Calculated properties

Q: What does r2SCAN give for the 12 O atoms (those within 4 Å of the defect) at an O vacancy (charge +2; the missing O was bonded to 2 In and 2 Zn; nearest metals Zn at 2.2 Å, In at 2.4 Å, In at 2.4 Å, Ga at 3.0 Å and Zn at 3.5 Å) in amorphous InGaZnO<sub>4</sub> (remark: not checked against measurements; a learned potential made the glass; includes a lasting rearrangement of the glass; without the cell's charged background, about 0.2 eV higher per unit of positive charge)?
A: The mean initial-state O 1s binding-energy shift (relative to the same atoms without the defect) is 0.17 eV.

Task: estimate the transition-state theory on r2SCAN+rVV10 result for the reaction O-H* + Ru(dmpd)2 → O-Ru(dmpd)* + Hdmpd (Ru(dmpd)2 = bis(2,4-dimethylpentadienyl)ruthenium) at a full inhibitor layer of bis(dimethylamino)dimethylsilane (bound by SiMe2(NMe2)2 + H* → SiC4H12N* + C2H7N; 0.7 per nm²) on methylated amorphous SiO<sub>2</sub> with 2.8 × 10¹⁴ Si-CH<sub>3</sub>/cm² and 1.4 × 10¹⁴ OH/cm² (SiOCH model) (1.45 nm² cell, gas at 10 Pa) (remark: not checked against measurements; a higher saddle may lie on the way; from a constrained structure, not a true saddle; one patch of a glass that a learned potential made; the slab may have a lower form; the true top may be higher; with estimated vibrations).
Answer: log10 of the net rate per site in s⁻¹, ignoring competing reactions (150 °C) -26.8, log10 of the net rate per site in s⁻¹, ignoring competing reactions (250 °C) -21.8 and log10 of the net rate per site in s⁻¹, ignoring competing reactions (350 °C) -18.4

Q: What does HSE06 ΔSCF on r2SCAN+rVV10 geometries give for a surface N atom (bonded to 2 H, and to Mo of the adsorbate; donating 2 H bonds to N; 1.0 Å above the adsorbate-free surface's top heavy atom) beside reacted MoF6 (split into F5H2MoN (with NH2 from the slab, with no bond to the surface) and F (on Si)) on NH<sub>2</sub>/NH-terminated β-Si<sub>3</sub>N<sub>4</sub>(0001) with 6.0 NH<sub>2</sub> nm⁻² and 6.0 NH nm⁻² (coverage 0.67 per nm²) (remark: its lab check passed, but had no case like this; other products may be lower; less sure, as electrons probably drifted into a level that the hole pulls down)?
A: The core-level N 1s binding energy (from the vacuum level of the adsorbate-free surface, calibrated to one measured line) is 402.23 eV and the core-level N 1s binding-energy shift (relative to the substrate's own line) is 1.80 eV.

Q: What does harmonic transition-state theory on r2SCAN+rVV10//rev-vdW-DF2 give for the reaction Ru(C2H5)Cp(CO)* → Ru(C2H5)(Cp)* + CO* on Ru(0001) (remark: the same calculation in rev-vdW-DF2 missed its lab check on barriers)?
A: The log10 of the forward rate constant in s⁻¹ (200 °C) is 11.3, the log10 of the forward rate constant in s⁻¹ (300 °C) is 11.7, the log10 of the forward rate constant in s⁻¹ (400 °C) is 12.0 and the log10 of the backward rate constant in s⁻¹ (300 °C, per site at unit coverages) is 9.1.

Task: estimate the transition-state theory on ωB97M-V//r2SCAN+rVV10 result for the reaction OH* + imidazole → N2C3H3* + H2O on amorphous HfO<sub>2</sub> film surface with an areal OH density of 6.7/nm² (1.19 nm² cell, gas at 10 Pa) (remark: r2SCAN+rVV10 missed its lab check on sticking probabilities; an upper limit; one patch of a glass that a learned potential made; other bonds change too; the product can fall back, so it assumes a further step that takes 1 s; with estimated vibrations).
Answer: log10 of the net rate per site in s⁻¹, ignoring competing reactions (150 °C) -5.9, log10 of the net rate per site in s⁻¹, ignoring competing reactions (250 °C) -1.5, log10 of the net rate per site in s⁻¹, ignoring competing reactions (350 °C) 0.4 and log10 of the net rate per site in s⁻¹, ignoring competing reactions (450 °C) 0.9

Q: What does r2SCAN give for In on the Be site in α-BeO?
A: The distance from the In atom to its nearest neighbour, O (charge +1) is 1.97 Å, the displacement of the In atom from the lattice site (charge +1) is 0.05 Å, the distance from the In atom to its nearest neighbour, O (charge 0) is 2.06 Å, the displacement of the In atom from the lattice site (charge 0) is 0.03 Å, the distance from the In atom to its nearest neighbour, O (charge -1) is 2.15 Å and the displacement of the In atom from the lattice site (charge -1) is 0.12 Å.

Task: estimate the r2SCAN+rVV10 result for Be,O-codoped wurtzite AlN with 8.33% of the cation sites occupied by Be and 8.33% of the anion sites by O (stress-free, one quasi-random Al44Be4N44O4 cell).
Answer: volume per cation site 20.38 Å³, c/a ratio 1.595 and mean internal parameter u 0.3795

Q: What does RPBE ΔSCF on r2SCAN+rVV10 geometries give for a C atom (in C3H9Si; bonded to 3 H and Si, and to Mo of the surface; one of 2 alike) of the adsorbed product of the step SiHMe3 → SiMe3* + H* on bare Mo(110) (coverage 0.89 per nm²) (remark: not checked against measurements; the product may have lower forms)?
A: The core-level C 1s binding-energy shift (relative to C bonded to 3 H and Si in gaseous SiHMe3, after adding the adsorbate-free surface's work function) is -1.51 eV.

Q: What does DD-r2SCAN + one-dimensional multiphonon theory with HSE06 coupling give for interstitial Fe next to interstitial H in Si (net spin 2 μB at charge +1 and 3 μB at charge 0, in a metastable form at charge 0) (remark: one vibration describes it poorly; the carrier changes its orbital on the way; from an extrapolated curve; near or past the s-wave limit, so it only shows fast capture; such values missed their lab check badly, and real capture can be far faster)?
A: The direct multiphonon capture cross-section at 300 K (electron capture at charge +1) is 2.6e-13 cm².

Q: What does r2SCAN ΔSCF on r2SCAN+rVV10 geometries give for an O atom (in CO; bonded to C) of the adsorbed product of the step Mo(CO)6 → Mo(CO)5* + CO* on pristine Pt(111) (coverage 0.94 per nm²) (remark: its lab check passed, but had no case like this; the program warned about the relaxation's electronic state; the product may have lower forms)?
A: The core-level O 1s binding energy (from the Fermi level, calibrated to one measured line) is 530.31 eV.

Q: What does PBEsol with a finer k-mesh on r2SCAN+rVV10 geometries give for a metal-ferroelectric-metal stack of (001)-oriented P4mm BaTiO<sub>3</sub> and Pt(001) electrodes at zero bias (17 cation planes thick, ending in TiO2, at -3% biaxial strain, fcc Pt strained to fit the film, abrupt single-domain model) (remark: the same calculation in r2SCAN+rVV10 missed its lab check; a band edge is near the Fermi level in r2SCAN+rVV10, so carriers may spill into the film; includes any change in the interface's bonding)?
A: The change in the electron barrier on polarization switching (pointing away from the electrode minus toward it) is 0.56 eV.